Calculations on trigonal LiMgNaTe<sub>2</sub> (space group P3m1) with r2SCAN+D3(BJ) yield an electron effective mass of 0.21 mₑ.

With r2SCAN+SOC, we obtain for orthorhombic Cu<sub>2</sub>GeS<sub>3</sub> (space group Imm2) (-2.25% uniaxial strain along [010], other dimensions held) a DOS within ~0.2 eV of E<sub>F</sub> of 0.069 states/eV per atom, a strain energy of 4.399 meV/atom and a uniaxial stress (+ tensile, − compressive) of -3.465 GPa.

With DFT-HSE06, we obtain for tetragonal Ga<sub>2</sub>Hf<sub>2</sub>MoV (space group P-4m2) (remark: without LO-TO splitting) a highest Γ-point phonon frequency of 278 1/cm.

With DFT-HSE06, we obtain for rhombohedral Al<sub>2</sub>As<sub>3</sub>In<sub>5</sub>P<sub>4</sub> (space group R3m) (+0.8% biaxial strain in the (0001) plane) an atomic volume of 25.5 A^3/atom.

Calculations on orthorhombic CoGeMoRh<sub>5</sub> (space group Pmmm) with DFT-r2SCAN yield a crystal density of 11.43 g/cm³, a ⟨d<sub>NN</sub>⟩ of 2.641 Å, a cell parameter a of 3.750 Å, a unit-cell edge length b of 5.327 Å, a c of 5.399 Å and a ⟨d<sub>NN</sub>⟩ (Ge site, 12-fold coordination) of 2.681 Å.

Calculations on monoclinic Co<sub>4</sub>MnPd (space group P2/m) with N12 yield an atomic volume of 11.6 A^3/atom.

With DSH, we obtain for tetragonal ordered Ga<sub>0.6</sub>Al<sub>0.4</sub>P (space group I-4m2) a theoretical energy gap of 2.39 eV.

With DFT-PBEsol, we obtain for orthorhombic Cu<sub>2</sub>GeSSe<sub>2</sub> (space group Cmc2<sub>1</sub>) an atomic volume of 20.0 A^3/atom.